DFT results

r2SCAN run on iridium(IV) oxide in P4₂/mnm, #136, solute Si atoms, rich limits from the elemental reference phases or the onset of spontaneous vacancy formation, neglecting secondary compound phases (remark: this method missed its lab check) finished: equilibrium activation energy of diffusion by Ir vacancies, from its most stable site (Ir-rich) = 8.20 eV, equilibrium activation energy of diffusion by Ir vacancies, from its most stable site (O-rich) = 5.34 eV